Calculated properties

Substitutional silver on the magnesium site in ZnMgO<sub>2</sub> (space group Pmc2<sub>1</sub>, #26) (atomically ordered alloy, each species in equilibrium with its pure elemental phase) was studied in HSE (remark: not checked against measurements), where its formation energy with Fermi level in mid gap equals 6.76 eV, its most stable charge with Fermi level in mid gap equals -1 e, its formation energy with Fermi level at valence band top (charge +1) equals 6.18 eV, its formation energy with Fermi level at valence band top (charge 0) equals 6.96 eV and its formation energy with Fermi level at valence band top (charge -1) equals 8.69 eV.

the Si→B substitution at the coincident-site-lattice interface of C54 TiSi<sub>2</sub>(001) and body-centered cubic Ta(110) (one solute atom every 1.18 nm², tantalum strained 1.6% and 0.2% to fit a 6:15 ratio of surface cells at 10.7° rotation, in the setting with a shortest and c longest) was studied in RPBE (remark: not checked against measurements; an idealized interface, with no sites tried inside the Ta; may depend strongly on the coverage), where its segregation energy from a substitutional site in bulk TiSi2 (negative if bound) (most stable site) equals -1.58 eV.